Computed values

| Compound | Space group | System | Functional | Remark | Result |
|---|---|---|---|---|---|
| Rb$_{2}$NbSeBr$_{4}$Cl | I4mm | - | DFT (PBEsol) | doubtful | mean electronic relative permittivity 4.475; long-wavelength refractive index (mean over directions) 2.115 |
| SrCa$_{3}$S$_{4}$ | P4/mmm | - | DFT (PBEsol) | without LO-TO splitting | highest zone-center phonon frequency 285 cm⁻¹ |
| CaMgZnAl | F$\bar{4}$3m | at 4.5 GPa | OFR2 | - | volume 19.0 Å³ per atom |
| Zr$_{2}$VIn$_{3}$ | R$\bar{3}$m | on the lattice of Zr2VAl3 | HSE06 hybrid DFT | - | density of states within about 0.2 eV of the Fermi level 0.332 states/eV per atom; spin polarisation near the Fermi level 13.36 %; largest spin moment on one atom 2.079 μB |
| FrCdI$_{2}$Cl | P4/mmm | - | DFT (PBEsol) | - | formation energy -1.21 eV per atom |
| GaAlN2 | P4/nmm | +3% shear strain between [110] and [001] | HSE06+BSE | - | refractive index at 589 nm with excitons 2.483 |
| Li2HfZn3 | P4/mmm | - | HISS | - | volume 15.9 Å³ per atom |
| Cd$_{2}$Zn$_{4}$SOTe$_{4}$ | C2 | - | DFT (PBEsol) | without LO-TO splitting | highest zone-center phonon frequency 367 cm⁻¹ |
| MgZn$_{4}$O$_{5}$ | I4/mmm | +0.75% biaxial strain in the (100) plane | DFT (PBEsol) | without LO-TO splitting | highest zone-center phonon frequency 540 cm⁻¹ |
| Ta2SiGe3 | Cm | on the lattice of Mo2SiGe3 | DFT-LDA | - | density of states within about 0.2 eV of the Fermi level 0.262 states/eV per atom |
| SrMgSi | Pnma | - | PET-OMAD-S (machine-learned potential) | - | volume 24.7 Å³ per atom |
| Sr2ScAlO6 | Fm-3m | - | DFT (PBEsol) | - | Poisson's ratio (Hill average) 0.307; longitudinal speed of sound in a polycrystal 7.079 km/s; transverse speed of sound in a polycrystal 3.739 km/s; elastic Debye temperature 541.2 K |
| Cd$_{2}$ZnSeTe$_{2}$ | I$\bar{4}$m2 | +3.6% shear strain between [001] and [100] | HSE06 hybrid DFT | without LO-TO splitting | highest zone-center phonon frequency 186 cm⁻¹ |
| AlSCl | R3m | - | r²SCAN+D3(BJ) | - | volume 22.9 Å³ per atom |
| ScMg3AlO6 | R3m | - | MACE-MPA-0 (machine-learned potential) | - | formation energy -3.06 eV per atom |
| delta-tungsten carbide | - | +1.6% uniaxial strain along [0001] | optPBE-vdW | without LO-TO splitting | highest zone-center phonon frequency 580 cm⁻¹ |
| ScInAl$_{2}$N$_{4}$ | C2/m | - | MACE-MPA-0 (machine-learned potential) | - | bulk modulus 207 GPa |
| CoAgNi$_{4}$Ga$_{2}$ | I4/mmm | - | WC | doubtful: it includes the strain energy of another functional's geometry | energy of mixing from CoNi2Ga and AgNi2Ga in the P4/mmm structure 43.50 meV/atom |
| Pd$_{2}$AgZn | Fm$\bar{3}$m | - | GAM | - | formation energy -0.34 eV per atom |
| MgZnS$_{2}$ | P3m1 | +1.2% biaxial strain in the (0001) plane | DD-RSH-CAM | - | calculated band gap 4.29 eV |
| MgAg6Al | P-6m2 | - | HISS | - | calculated band gap 0.00 eV |
| Cd$_{3}$Hg$_{2}$Se$_{3}$Te$_{2}$ | Cm | - | HSE06 hybrid DFT | - | formation energy -0.54 eV per atom |
| K$_{4}$AuBr$_{2}$Cl | P2/m | - | DFT (PBEsol) | - | mean electron effective mass 0.67 electron masses |
| TiNbCN | P$\bar{3}$m1 | - | AM05 | doubtful: it includes the strain energy of another functional's geometry | formation energy -1.01 eV per atom |